compound; space group; theory; longitudinal elastic wave velocity v_l [km/s]
Li2CdGeTe4; I-42m; derived from strained cells' stresses (r2SCAN+rVV10); 3.1
RbScTe2 (rubidium scandium telluride); R-3m; derived from strained cells' stresses (r2SCAN+rVV10); 3.6